crystal, space group, system, theory, remark, result
monoclinic hafnium dioxide, P2₁/c, "Sr–Li defect pair (Sr_Hf–Liᵢ), charge 0, spin 1/2, about C1 symmetry, nucleus: O with 1 O at 2.11 Å and 4 Hf at 2.17 to 2.70 Å, with the most spin", DD-PBE0 on HSE06 geometries, this charge is never the stable one, isotropic hyperfine interaction with the oxygen-17 nucleus -76.3 MHz; uniaxial hyperfine constant b of the oxygen-17 nucleus (A∥ = a + 2b) -87.6 MHz; ¹⁷O NQCC -8.30 MHz; integrated spin magnetization in the atom's Voronoi volume 0.536 electrons
corundum (aluminium oxide), -, "La–O defect pair (La_Al–Oᵢ), charge +2, spin 1, about C1 symmetry, nucleus: O with 3 Al at 1.85 to 1.95 Å and 1 La at 2.54 Å, 6.03 Å from the atom with the most spin", HSE06 hybrid DFT, -, isotropic hyperfine interaction with the oxygen-17 nucleus -7.66 MHz; uniaxial hyperfine constant b of the oxygen-17 nucleus (A∥ = a + 2b) -4.80 MHz; ¹⁷O NQCC 2.41 MHz; asymmetry parameter η 0.89; integrated spin magnetization in the atom's Voronoi volume 0.059 electrons; s-projected spin magnetization within the atom's PAW sphere 0.002 electrons